Simulation summary

## GeSn5N8 (R-3m)
PET-OMat-S (machine-learned potential) results
average volume per atom: 13 A^3/atom

## IIn, ultrathin sheet
r2SCAN meta-GGA results
nearest-neighbor distance averaged over all atoms: 3.179 Å
vertical height h between the lowest and highest atoms: 3.584 Å
lattice parameter along the a axis: 4.895 Å
average distance from the In site to its 5 nearest neighbors: 3.424 Å

## ordered Hf$_{0.5}$Zr$_{0.5}$O$_{2}$ (P$\bar{4}$m2), under biaxial strain of +3% in the (100) plane
WC results
strain-induced change in total energy: 16.97 meV atom⁻¹
mean biaxial stress (tension positive): 7.459 GPa

## ordered Ta$_{0.4}$Nb$_{0.6}$N (P$\bar{6}$m2), under biaxial strain of +0.8% in the (0001) plane
GGA-PBEsol results
average volume per atom: 11 A^3/atom

## B20 RuSi
GGA-PBE results
remark: without LO-TO splitting
highest optical phonon frequency at Γ: 433 1/cm

## CSi$_{3}$ (P$\bar{4}$m2)
GFN1-xTB (tight binding) results
C44: 89.36 GPa

## PtAsF, sheet
GGA-PBEsol results
remark: without LO-TO splitting
highest optical phonon frequency at Γ: 343 1/cm

## AlBNSb (P$\bar{6}$m2)
PET-OMAD-S+D3(BJ) (machine-learned potential) results
Voigt–Reuss–Hill shear modulus: 22.52 GPa
Hill-averaged Young's modulus: 62.75 GPa
C11: 304.5 GPa
C12: 188.8 GPa
C13: 62.05 GPa
C33: 53.49 GPa

## AgAlBr$_{6}$Cs$_{2}$ (Fm$\bar{3}$m)
DFT-LDA results
calculated smallest valence-to-conduction band gap at the same k-point: 0.896 eV

## ordered Cd$_{2}$FeSe$_{1.5}$Te$_{1.5}$ (Pm)
GGA-PBE results
average distance from the Fe site to its 4 nearest neighbors: 2.607 Å

## S$_{2}$W, ultrathin sheet, in-plane strain: +2%, biaxial
GGA-PBE results
work function φ: 5.7 eV

## As$_{3}$Ga$_{2}$In (P3m1)
RPBE results
average volume per atom: 27 A^3/atom

## ordered In$_{0.5}$Ga$_{0.5}$P$_{0.5}$Sb$_{0.5}$ (R3m), +3% strain applied along the [11$\bar{2}$0] axis
GGA-PBE results
average volume per atom: 29 A^3/atom

## ordered W$_{0.25}$Mo$_{0.75}$S$_{1.75}$Te$_{0.25}$ (P3m1)
MACE-MPA-0+D3(BJ) (machine-learned potential) results
formation energy: -0.9 eV/atom

## CNTaW (Pmm2)
MS2 results
density of states within about 0.2 eV of the Fermi energy: 0.075 states/eV per atom

## B$_{4}$W (Immm)
PET-OMat-S (machine-learned potential) results
remark: without LO-TO splitting
highest optical phonon frequency at Γ: 812 1/cm

## Fe$_{2}$LiO$_{4}$Sc (P4/mmm)
WC results
total magnetic moment per atom: 0.7 Bohr magnetons per atom

## HfO$_{6}$SnZn$_{2}$ (R3)
WC results
average volume per atom: 11 A^3/atom

## GeSSe (Pc)
DFT-LDA results
m$_{h}$* (harmonic average over directions): 0.497 m_e

## Hf$_{2}$O$_{8}$SiZr (Amm2), constrained to the Hf$_{2}$ZrTiO$_{8}$ lattice
GGA-PBEsol results
remark: doubtful
average electron effective mass: 1.17 m_e

## Br$_{2}$CdO$_{2}$Zr (P4mm)
DFT-LDA results
remark: doubtful
m$_{h}$* (harmonic average over directions): 1.566 m_e

## BeSbSe$_{3}$ (R$\bar{3}$)
PBE+D3(BJ) results
ρ: 5.521 g/cm³
nearest-neighbor distance averaged over all atoms: 2.455 Å
lattice parameter along the a axis: 6.411 Å
c-axis length: 18.64 Å
average distance from the Be site to its 6 nearest neighbors: 2.460 Å

## MnNi$_{2}$S$_{6}$Sn (Cm)
rev-vdW-DF2 results
density of states within about 0.2 eV of the Fermi energy: 0.549 states/eV per atom

## 6H-CSi, initial space group P63mc, form 2
r2SCAN meta-GGA results
remark: doubtful: it includes the strain energy of another functional's geometry
energy relative to the P63mc (form 1) phase: -0.19 meV atom⁻¹

## cubic perovskite CsCaBr3 (Pm-3m), at 1.5 GPa
r2SCAN meta-GGA results
average volume per atom: 35 A^3/atom

## As$_{2}$H$_{4}$O$_{8}$Sr (P$\bar{1}$)
HSE06@PBE results
calculated VBM–CBM gap: 5.7 eV

## BaCaCd4Sb4 (P2/m)
GGA-PBE results
Voigt–Reuss–Hill shear modulus: 17.57 GPa
Hill-averaged Young's modulus: 45.53 GPa

## CoPd3Ni2Si3 (I-4m2), at 3 GPa
PET-OMat-S (machine-learned potential) results
average volume per atom: 14 A^3/atom

## AuNiO$_{2}$ (P6$_{3}$/mmc), +1.5% strain applied along the [1$\bar{1}$00] axis
MACE-MPA-0 (machine-learned potential) results
average volume per atom: 12 A^3/atom

## InAlGa2O6 (Cm), +3.6% uniaxial strain along [100]
r2SCAN meta-GGA results
average volume per atom: 11 A^3/atom

## ordered Hf$_{0.75}$Zr$_{0.25}$Se$_{2}$ (P$\bar{4}$2m)
AM05 results
remark: doubtful
m$_{h}$* (harmonic average over directions): 0.685 m_e

## Ca$_{2}$F$_{6}$Pb (P$\bar{3}$m1)
PET-MAD-S 1.6 (machine-learned potential) results
average volume per atom: 15 A^3/atom